| Compound | Space group | Method | Remark | Mixing energy relative to Ga3AlS6 and In3AlS6 in the R3 structure [meV atom⁻¹] |
|---|---|---|---|---|
| InGa2AlS6 | R3 | DFT-LDA | doubtful: it includes the strain energy of another functional's geometry | 7.637 |